DFT results

## C15 NbCr2
PBE results
lattice constant a: 6.941 Å
density: 7.822 g/cm³
mean distance to the nearest neighbour: 2.595 Å
shortest distance from Nb to its first shell of neighbours: 2.878 Å
longest distance from Nb to its first shell of neighbours: 3.006 Å
expt.: a = 6.99 Å (MgCu2 type), density 7.7 g/cm³